Calculated properties

r²SCAN ΔSCF on r²SCAN+rVV10 geometries run on adsorbate-free β-Si3N4(0001), Si atom (bonded to 3 H and N) of intact adsorbed SiH3(NiPr2), coverage 0.67 × 10¹⁴ cm⁻² (remark: not checked against measurements; the surface is metastable, as it has a lower form; at best metastable, as a reacted form is lower) finished: Si 2p3/2 photoelectron binding-energy shift ΔE_b, taking Si bonded to 3 H and N in gaseous SiH3(NiPr2) as zero = 1.21 eV, silicon 2p3/2 initial-state core-level shift relative to Si bonded to 3 H and N in gaseous SiH3(NiPr2) = 2.69 eV, final-state part of the Si 2p3/2 binding-energy shift vs. Si bonded to 3 H and N in gas-phase SiH3(NiPr2) = -1.48 eV